Simulation summary

Formula; Case; Functional; Remark; Net Ir growth per cycle (100 °C) [atoms/nm²]; Net Ir growth per cycle (200 °C) [atoms/nm²]; Net Ir growth per cycle (300 °C) [atoms/nm²]
Ir growth on Ir(111) by thermal ALD, half-cycle A: IrF₆, half-cycle B: HCOOH; doses: 10 Pa for 2 s then 100 Pa for 10 s, with 5 s purges; a mean-field microkinetic model on RPBE//rev-vdW-DF2 (worse than guessing on published processes); "this model missed its lab check; no growth of Ir; that may be false, as this functional puts deposition too far uphill"; 0.00; 0.00; 0.00